DFT results

Al4Cu2Rh (space group Cmmm) by HSEsol -> calculated band gap 0.0 eV